DFT results

Fe2Co3Al in C2/m was studied in PBEsol, where its mean Al-site bond distance (CN = 14) equals 2.594 Å. AlTa2Nb4 in C2/m was studied in r2SCAN, where its mean Al-site bond distance (CN = 14) equals 3.025 Å.